Calculated properties

According to HSE12, monoclinic Au$_6$Pd$_5$ (C2/m) has a density of states within about 0.4 eV of the Fermi energy of 0.326 states/eV per atom. At the AM05 level, S at the As position ($\mathrm{S_{As}}$) (next to 3 Ga and 1 In) in triclinic Ga$_4$In$_3$As$_2$Sb$_5$ (P1) (1/4 substitution) (remark: doubtful: it includes the strain energy of another functional's geometry) shows a ΔE$_{sub}$ of 0.00 eV. At the PBEsol level, Pb substituting for In (next to 1 As and 3 P) in In2Ga4PAs5 (P3m1) (1 in 8) (remark: doubtful) shows a net spin magnetisation per cell of 0.333 μB and a largest atomic spin magnetic moment of 0.036 μB. According to PET-OMAD-S (machine-learned potential), orthorhombic PdK$_2$S$_2$ (Pbam) has a volume of 23.9 Å³/atom. At the SG4 level, a neutral In vacancy (next to 12 Rh) in Rh7In3 (P-1) (30-atom cell, In-rich) (remark: doubtful: it includes the strain energy of another functional's geometry) shows a defect formation enthalpy ΔH$_f$ of 3.84 eV. According to PBEsol, neutral Pd on the Y site ($\mathrm{Pd_{Y}}$) (site 1 of 2) in monoclinic Sn$_2$InPd$_2$RhY$_3$ (Cm) (relative to the pure elements, supercell of 27 atoms) has a defect formation enthalpy ΔH$_f$ of 2.28 eV. According to PBEsol, hexagonal Co$_5$Fe(10$\bar{1}$0) surface (P$\bar{6}$2m) (3.7 Å thin film) has a mean NN distance of 2.330 Å, a z$_{max}$ − z$_{min}$ of the slab's atomic positions of 2.320 Å and a separation of the closest pair of atoms of 2.306 Å. According to r2SCAN, Os at the Ru position ($\mathrm{Os_{Ru}}$) in rhombohedral RuPdF$_6$ (R$\bar{3}$) (1/4 substitution) has a length of lattice vector a of 5.047 Å, a c lattice constant of 14.28 Å, an average of the 6 shortest interatomic distances from the doping site of 1.925 Å and a change in cell volume per atom of 1.364 %. According to r²SCAN+rVV10, neutral Fe on the Nb site ($\mathrm{Fe_{Nb}}$) in tetragonal NbFeBa$_2$O$_6$ (P4/mmm) (40-atom simulation cell) (remark: not the ground state) has a density of states within about 0.4 eV of the Fermi energy of 0.050 states/eV per atom, a near-E$_F$ spin polarization of 37.48 %, a net spin magnetisation per cell of 23 μB and a largest atomic spin magnetic moment of 4.050 μB. According to HSEsol, hexagonal AlCu$_3$Nb$_2$ (P6$_3$/mmc) has a density of states within about 0.4 eV of the Fermi energy of 0.555 states/eV per atom, a near-E$_F$ spin polarization of -46.09 % and a largest atomic spin magnetic moment of 0.674 μB. According to SevenNet-l3i5 (machine-learned potential), CdZn5Se4S2 (P31m) has a formation energy from the elements of -0.71 eV per atom. According to TM, Cd substituting for Ag in Sr2AgGa3Al4 (P-4m2) (1 in 4) has a density of states within about 0.4 eV of the Fermi energy of 0.264 states/eV per atom.